Simulation summary

Q: What does LAK ΔSCF on r2SCAN geometries give for a hydroxyl's O at interstitial H (charge -1; with two electrons trapped on metals) in Ga2O3 with an amorphous structure (remark: a learned potential made the glass; some sites may ionize in a larger cell; most sites include a lasting rearrangement of the glass)?
A: The 1σ width of the O 1s core-level shift (CLS) distribution for 34 sites is 0.54 eV.

Q: What does RPBE//rev-vdW-DF2 give for Rh(CH2CHCH2)(CO)2 adsorbed on Rh(211) already carrying 7.5 O adatoms per square nanometre (1.07 nm² cell) (remark: the same calculation in rev-vdW-DF2 missed its lab check on clean surfaces; the layer rearranges into a higher form than its reference, and a lower one may exist; it binds differently on the clean surface)?
A: The change in adsorption energy relative to the clean surface (positive = weaker binding) is 2.10 eV.

Task: estimate the optB88-vdW on rev-vdW-DF2 geometries result for an ordered monolayer of the phosphonic acid C12H11O3P (R-PO(OH)2 → RPO3H* + H*, R = biphenyl-4-yl, H* on a surface anion) on adsorbate-free AlN(10-10) (3.24 molecules per nm², 1 per cell) (remark: this kind of calculation missed its lab check; such changes were mostly too negative; protons moved, so the layer isn't quite the equation's product).
Answer: Φ_coated − Φ_uncoated (step in E_vac at zero band bending) 1.08 eV

Q: What does PBEsol on HSE06 geometries give for Rh on Sn's site in rutile SnO2 (P42/mnm) (charge +1, spin 1, about D2h symmetry, nucleus: Sn with 6 O at 2.05 to 2.14 Å, 3.72 Å from the atom with the most spin, mean of 4 alike)?
A: The net spin within the atom's Voronoi cell is 0.001 electrons.

Q: What does RPBE + harmonic transition-state theory on rescaled rev-vdW-DF2 geometries and vibrations give for C out-diffusion at Si-terminated ZrSi2(021) (axes c < a < b, 1.6 C atoms/nm², from its most stable site up to 2.58 Å deep to that on the surface) (remark: not checked against measurements; a host atom moved far off its site)?
A: The base-10 logarithm of the rate constant in s⁻¹ at 200 °C is 2.7, the base-10 logarithm of the rate constant in s⁻¹ at 300 °C is 4.5 and the base-10 logarithm of the rate constant in s⁻¹ at 400 °C is 5.8.

Q: What does rev-vdW-DF2 give for the reaction IrCp(CO)2* → Ir(cyclo[CCHCHCHCH])(CO)2* + H* on Ir(211) precovered with 7.7 NH per nm² (1.82 nm² cell)?
A: The transition-state C–H bond length for the bond being broken is 1.44 Å, the ν‡ (magnitude of the imaginary frequency, fixed slab) is 650 cm^-1, the net Bader charge of the adsorbate at the transition state is -0.62 e and the ZPE correction to the forward barrier is -0.15 eV.

Q: What does transition-state theory on rev-vdW-DF2//r2SCAN+rVV10 give for the reaction O-H* + InMe2Cl → O-InMeCl* + CH4 (first ligand exchange) on OH-covered bixbyite In2O3(111), bridging OH site density 3.4 per nm² (1.78 nm² cell) (remark: r2SCAN+rVV10 missed its lab check on barriers; a higher saddle may lie on the way)?
A: The log10 of the reaction rate per free site in s⁻¹ from the gas at 1 Torr and 400 °C is 4.5, the log10 k_ads→TS (k in s⁻¹) at 100 °C is -0.4, the log10 k_ads→TS (k in s⁻¹) at 200 °C is 2.7, the log10 k_ads→TS (k in s⁻¹) at 300 °C is 4.8 and the log10 k_ads→TS (k in s⁻¹) at 400 °C is 6.2.

Q: What does r2SCAN with HSE06 band edges give for Co in an interstitial position (Co_i) in t-HfO2 (remark: a lower state may be missing; less sure for a partly filled d or f shell; the host's gap may be too narrow)?
A: The (+2/+1) level relative to the valence band maximum is 2.99 eV, the (+2/+1) level's depth below the conduction band minimum is 3.38 eV, the (+1/0) level relative to the valence band maximum is 4.98 eV and the (+1/0) level's depth below the conduction band minimum is 1.39 eV.

Task: estimate the PBEsol result for the band of the antisymmetric C-H stretch of CH3 bonded to C (2 modes per cell) at the reacting site after the step O-H* + Hf(MeCp)2Me(OMe) → O-Hf(MeCp)Me(OMe)* + MeCpH on OH-terminated α-cristobalite SiO2(101) with 4.9 single Si-OH groups per nm² (1.6 nm² cell) (remark: such values missed their lab check in r2SCAN+rVV10; the product may have lower forms).
Answer: intensity-weighted band centre (harmonic) 3025 cm^-1

Q: What does r²SCAN give for an added nitrogen atom in amorphous Ru72B28 (in one cell, at the highest saddle of the easiest endless path, with nearby atoms Ru 1.90, Ru 1.92, Ru 2.00, Ru 2.03, B 2.05 Å away, without zero-point energy) (remark: not checked against measurements; a most stable site has a host atom moved to another place, and a lower one may have been missed; for H in metallic glasses such barriers are mostly above the measured ones; a learned potential made the glass)?
A: The diffusion activation energy is 1.77 eV.

Task: estimate the r²SCAN result for a Ga atom (neighbours O at 1.81, 1.82 and 1.85 Å; nearest metal Zn at 2.99 Å; 1.72 Å from the defect) at an O vacancy with one H 3.3 Å away (charge 0; as H on metal; the missing O was bonded to 1 Ga and 3 Zn; the metals nearest to the vacant site are Ga at 1.7 Å, In at 1.9 Å, Zn at 2.2 Å, Ga at 3.3 Å and In at 3.8 Å) in amorphous In-Ga-Zn oxide (In:Ga:Zn = 3:2:1) (remark: a learned potential made the glass; this form is never the stable one in HSE06).
Answer: s-like net spin within the atom's PAW radius 0.042 electrons, p spin population ρ_p inside the atom's PAW sphere 0.066 electrons and l = 2 spin population in the atom's PAW augmentation sphere 0.011 electrons

Task: estimate the rev-vdW-DF2 result for the reaction CH3CH2I* → C2H5* + I* on Ru(0001) precovered with 1.3 PhEt per nm² (1.59 nm² cell, PhEt: ethylbenzene) (remark: not checked against measurements).
Answer: reaction energy relative to isolated adsorbed species, without coadsorbate interactions -1.48 eV